DFT results

monoclinic RhCa₃C₄ (space group C2/m, monoclinic) was studied in r2SCAN, where its ⟨dNN⟩ (Rh site, 2-fold coordination) equals 1.997 Å.